We ran r2SCAN+rVV10 on cubic potassium selenide (111)/β-TeO3(01-12) and found that its work of separation is 0.966 J m-2, its minimum atom–atom distance between film and substrate is 2.60 Å and its interfacial dipole energy is -5.26 eV. When a hexagonal praseodymium bromide (10-10)/trigonal Mg4Ta2O9(0001) junction is calculated with r2SCAN+rVV10 with HSE06 band edges (remark: 4f levels left out), the ΔEv (PrBr3 relative to Mg4Ta2O9) is -0.941 eV and the ΔEc (PrBr3 relative to Mg4Ta2O9) is -2.52 eV.